Calculations on the etch step (*N)SnF3 + HF(g) + H2O(g) → *NH + H2O(g) + SnF4(g) (HF breaking the last Sn-N back bond, with H2O as the proton's relay; once the site has reacted with 2 HF; Sn in place of the reacting Si atom; the site also has a dative bond to *NH; the site also has a dative bond to *NH2) on (0001) face of beta-Si3N4 carrying 6.0 NH2 and 6.0 NH groups per square nanometer (1.50 nm² slab model) with r2SCAN+rVV10 (remark: a proton is already shared or passed in the adsorbed state; the saddle covers only part of the step) yield a zero-point correction to the activation barrier (from the adsorbed state) of 0.05 eV.